- NaBa2Ni3O6 (space group Fmmm, orthorhombic), neutral missing Ba atom (v_Ba) (8-fold site), relative to the pure elements, supercell of 24 atoms: DFT-HSE06 (remark: doubtful: it includes the strain energy of another functional's geometry) defect formation energy 8.0 eV
- CaLa4Te5 (space group I4/m, tetragonal), neutral interstitial C (C_i), relative to the pure elements, supercell of 30 atoms: DFT-PBEsol defect formation energy 1.6 eV
- AgAlSnTe4 (space group I-4, tetragonal), neutral missing Te atom (v_Te), relative to the pure elements, supercell of 35 atoms: DFT-r2SCAN (remark: doubtful: it includes the strain energy of another functional's geometry) defect formation energy 1.6 eV
- CdZn3S3Se (space group Amm2, orthorhombic), neutral Zn on the Cd site (Zn_Cd), relative to the pure elements, supercell of 32 atoms: DFT-HSE06 (remark: doubtful: it includes the strain energy of another functional's geometry) defect formation energy -0.6 eV
- SrCo2GeN (space group Cmcm, orthorhombic), neutral Co on the Ge site (Co_Ge), relative to the pure elements, supercell of 30 atoms: PET-OMat-S (machine-learned potential) defect formation energy 2.3 eV
- Ba2SrIn2As4 (space group P-1), neutral Sr vacancy, 36-atom cell, from the pure elements: DFT-HSE06 (remark: doubtful: it includes the strain energy of another functional's geometry) defect formation energy 4.3 eV
- ScTiSnN (space group P63mc, hexagonal), neutral missing N atom (v_N), relative to the pure elements, supercell of 32 atoms: PET-OMat-S (machine-learned potential) defect formation energy 4.4 eV
- Ti2Hf3C3N2 (space group R3m, rhombohedral), neutral interstitial H (H_i), relative to the pure elements, supercell of 40 atoms: DFT-r2SCAN defect formation energy 1.4 eV
- BiTeO4 (space group Cc, monoclinic), neutral missing O atom (v_O) (site 3 of 8), relative to the pure elements, supercell of 24 atoms: DFT (LDA) (remark: doubtful: it includes the strain energy of another functional's geometry) defect formation energy 2.6 eV
- Ba2RhNi (space group R3m, rhombohedral), neutral Ni on the Rh site (Ni_Rh), relative to the pure elements, supercell of 28 atoms: SOGGA (remark: doubtful: it includes the strain energy of another functional's geometry) defect formation energy 0.5 eV
- Y2Cu2GeSn (space group P3m1, trigonal), neutral missing Y atom (v_Y) (site 1 of 2), relative to the pure elements, supercell of 24 atoms: SevenNet-l3i5 (machine-learned potential) defect formation energy 3.0 eV
- La3PSe2 (space group Immm, orthorhombic), neutral missing La atom (v_La) (site 1 of 2), relative to the pure elements, supercell of 30 atoms: DFT-PBEsol defect formation energy 3.3 eV
- Ru2Rh3CoAl6 (space group I4/mmm, tetragonal), neutral Ru on the Rh site (Ru_Rh) (site 2 of 2), relative to the pure elements, supercell of 24 atoms: MACE-MPA-0 (machine-learned potential) defect formation energy 0.7 eV
- In7GaSe6S2 (space group Pm), neutral In vacancy (site 4 of 7), 32-atom cell, from the pure elements: DFT (LDA) (remark: doubtful: it includes the strain energy of another functional's geometry) defect formation energy 2.5 eV
- CuGePSe (space group R3m), neutral Ge vacancy, 28-atom cell, from the pure elements: N12 (remark: doubtful: it includes the strain energy of another functional's geometry) defect formation energy 2.2 eV
- Y4Sb3Bi (space group Pm-3m, cubic), neutral Sb on the Bi site (Sb_Bi), relative to the pure elements, supercell of 32 atoms: DFT-r2SCAN defect formation energy -0.6 eV
- Y3Ni2AuIn3 (space group P31m, trigonal), neutral missing Ni atom (v_Ni), relative to the pure elements, supercell of 27 atoms: DFT-HSE06 (remark: doubtful: it includes the strain energy of another functional's geometry) defect formation energy 1.3 eV
- Pd7Te (space group Fm-3m, cubic), neutral missing Pd atom (v_Pd) (next to 12 Pd), Te-rich environment, 32 atoms per supercell: DFT-HSE06 (remark: doubtful: it includes the strain energy of another functional's geometry) defect formation energy 1.0 eV
- In8Te2Se3S3 (space group Pm, monoclinic), neutral missing S atom (v_S) (site 2 of 3), relative to the pure elements, supercell of 32 atoms: r2SCAN+D3(BJ) defect formation energy 3.0 eV
- Ta4AuC2P (space group P-6m2, hexagonal), neutral missing Au atom (v_Au), relative to the pure elements, supercell of 32 atoms: OFR2 (remark: doubtful: it includes the strain energy of another functional's geometry) defect formation energy 2.4 eV
- Ti2VGe6 (space group C222), neutral Ge vacancy (next to 5 Ge, 4 Ti and 1 V), 36-atom cell, from the pure elements: DFT-r2SCAN defect formation energy 1.7 eV
- Li5PS (space group P4/mmm), neutral P vacancy, 56-atom cell, from the pure elements: DFT-PBEsol defect formation energy 4.1 eV
- YC3O6H3 (space group R3m), neutral C vacancy, 26-atom cell, from the pure elements: DFT-r2SCAN defect formation energy 4.8 eV
- Mg2STe (space group R3m, rhombohedral), neutral missing Mg atom (v_Mg) (next to 3 S and 1 Te), relative to the pure elements, supercell of 64 atoms: r2SCAN+D3(BJ) defect formation energy 4.7 eV